{"compound": "clean Mo(110) surface", "system": "surface Mo atom (bonded to H and 10 Mo, and to C and Hf of the adsorbate; 0.1 Å above the adsorbate-free surface's top heavy atom; one of 2 alike) beside reacted HfCp2Cl2 (split into C10H9ClHf (on Mo), H (on Mo) and Cl (on Mo)), surface coverage 0.89 nm⁻²", "method": "r²SCAN on r²SCAN+rVV10 geometries", "remark": "other products may be lower", "net Bader charge of the molybdenum atom in the ground state [e]": 0.18, "Bader charge of Mo with the core hole (hole charge included) [e]": -0.28, "spread of initial-state Mo 3d5/2 binding-energy shifts over like sites (maximum minus minimum) [eV]": 0.16}